Within GGA-PBE, the (001) face of cesium ruthenium germanide CsRuGe (space group P4/nmm) is found to have an E_vac − EF of 1.63 eV.
Within GGA-PBE, the (331) face of Li2PtGa intermetallic (space group F-43m) is found to have a surface energy γ of 0.88 J/m2.
PH3 on Zn in MgO(001) at −3% strain was studied in PySCF (PBE0-D3 in an embedded cluster), where its EB equals 0.202 eV.
phenacite-type Ge3N4(11-20) was studied in r²SCAN+rVV10, where its IP equals 5.46 eV.